Calculated properties

We ran r2SCAN+rVV10 on Th₂SiC (R3̄m) and found that its density is 9.11 g/cm³, its energy above competing phases is 129 meV/atom, its cohesive energy is 6.77 eV/atom and its states at Fermi level is 0.34 per eV per atom.